Calculated properties

| Compound | Symmetry | Theory | ρ × λ (worst axis) [×10⁻¹⁶ Ω m²] |
|---|---|---|---|
| V3WCr4 | P4/mmm | r2SCAN meta-GGA | 18.0 |